Computed values

| Formula | Case | Functional | Remark | NQCC C_Q for ¹⁷O [MHz] |
|---|---|---|---|---|
| amorphous InGaZnO4 of low density (5.24 g/cm³) | O atom (bonded to 2 Ga and 2 Zn; 3.38 Å from the defect) at interstitial H (charge -1; as a hydroxyl; nearest metals Ga at 2.5 Å, In at 2.8 Å, Zn at 3.1 Å, Ga at 3.2 Å and Zn at 5.4 Å) | LAK on r2SCAN geometries | such values missed their lab check; a learned potential made the glass; it may ionize in a larger cell; metals trap two of the electrons, and in HSE06 such forms are almost never as stable as charge +1; includes a lasting rearrangement of the glass | 3.61 |